First-principles data

Within DD-PBE0 on HSE06 geometries, the (Cl_O + Hf_Zr) complex in monoclinic zirconia (space group P2₁/c) (charge 0, spin 1/2, on the O site with 3 Zr at a mean 2.09 Å, about C1 symmetry, nucleus: Zr with 6 O at 2.10 to 2.27 Å and 1 Cl at 2.44 Å, with the most spin) (remark: not checked against measurements) is found to have a quadrupole coupling eQVzz/h of ⁹¹Zr of -25.2 MHz.